DFT results

rhombohedral Ti4MgO8 (R-3m, rhombohedral), +1.6% biaxial strain in the (0001) plane by PBEsol → volume per atom 11.3 Å³/atom
monoclinic ordered TiSi0.75Ge0.25 (P2/m, monoclinic), -0.8% uniaxial strain along [001] by SevenNet-l3i5 (machine-learned potential) (remark: doubtful) → volume per atom 15.0 Å³/atom
monoclinic ordered Sn0.5Ge0.5Bi2Se4 (C2/m, monoclinic) by GFN1-xTB (tight binding) → volume per atom 24.2 Å³/atom
orthorhombic ordered In0.5Al0.5BP2 (Amm2, orthorhombic) by PBE → volume per atom 17.1 Å³/atom